Calculated properties

otherwise clean Ge(001)-2×1, reaction B(C2H5)2* → BC2H5* + H* + C2H4(g) (β-hydride elimination; the group's β H atom goes to a surface Ge atom that is three or more bonds from its site) at the two atoms of one dimer (Ge-B(C2H5)2 and Ge-H), 2.56 nm² cell / r2SCAN+rVV10 (remark: its electronic state is in doubt; the saddle covers only part of the step) / TS distance between the H and Ge atoms that become bonded 1.62 angstrom / transition-state interatomic distance of the C–H bond broken in the reaction 1.72 angstrom / R(B-C) in the transition-state geometry, shorter of the two bonds broken 1.58 angstrom / transition-state interatomic distance of the B–C bond broken in the reaction, larger of two values 2.09 angstrom / νi(TS), lower bound 847 1/cm